First-principles data

compound, space group, case, theory, remark, result
a-In–Ga–Zn–O with cation ratio In:Ga:Zn = 4:2:3, -, "Zn atom (bonded to 4 O; 3.58 Å from the defect) at an O vacancy (charge 0; the missing O was bonded to 2 In and 2 Zn; nearest metals In at 2.1 Å, Zn at 2.1 Å, Zn at 2.6 Å, In at 3.2 Å and In at 3.5 Å)", LAK on r2SCAN geometries, such values missed their lab check; a learned potential made the glass; it may ionize in a larger cell; includes a lasting rearrangement of the glass, ⁶⁷Zn quadrupole coupling C_Q (eQV_zz/h) -15.0 MHz
Os/Rh interphase boundary with (0001)_hcp and (111)_fcc contact planes, -, "lowest layer listed first, strain within 0.9%, close-packed rows parallel", RPBE, the same calculation in r2SCAN missed its lab check; an idealized interface, work of adhesion between the lower Os and the upper Rh 4.63 J/m^2
second transition state in the aqueous oxidation of the Si-P bond of SiH2(OH)-PH2 (a cluster model of phosphorus-doped silicon) by peracetic acid, -, "3 further explicit waters, etchant at 1 mol/L, multistep oxidation; at this point: Si-O forms", ωB97M-V/SMD//B3LYP-D4, -, Wiberg bond index of the Si–P bond to the leaving group 0.82; net atomic charge of the silicon centre from intrinsic atomic orbitals 1.02 e; net atomic charge of the leaving P from IAO population analysis 0.94 e; Si-O WBO (bond being formed) 0.06
orthorhombic TiSi2, No. 70, "sulfur interstitial defect (S_i), ground-state site, kick-out geometry with S on the Si site, S neighbors: 5 Ti and 4 Si, matrix Si shifted off-lattice, S source: H2S, by-product: H2", r2SCAN, not checked against measurements, E_sol (no ZPE) 2.45 eV; ZPE-corrected solution energy 2.36 eV
reactant-side complex along the gas-phase abstraction path from TiF4 + SiH3 to TiF3 + SiH3F, -, doublet state, ωB97M-V//ωB97X-D3(BJ), not checked against measurements, enthalpy change from the free reactants at 298 K -0.3 kJ/mol
one Ru adatom on Ru(0001) with substitutional Sn at x = 0.25 in the first atomic layer, -, -, PBEsol, the same calculation in r2SCAN+rVV10 missed its lab check on metal adatoms; functionals disagree on its spin; the added element's arrangement is assumed, adatom binding energy relative to the free atom (negative = bound) -5.775 eV
As-site-doped GaAs (F-43m) with 3.4×10²⁰ Ge atoms per cm³ (1.56% of that sublattice), -, "neutral dopants on a regular lattice, r2SCAN cell of the dopant-free crystal, SOC off", LAK on r2SCAN geometries, not checked against measurements, undoped-host L-valley offset EL − Ec 0.271 eV; L-valley energy shift with respect to the CB edge due to doping -0.007 eV
α-cristobalite SiO2(101) with 4.9 single silanols per nm², -, "RuO4 adsorbed, 1.63 nm² cell, gas at 10 Pa", transition-state theory on rev-vdW-DF2//r2SCAN+rVV10, not checked against measurements, "log10 of the equilibrium fractional coverage by the intact molecule at 250 °C, ignoring reactions -8.8"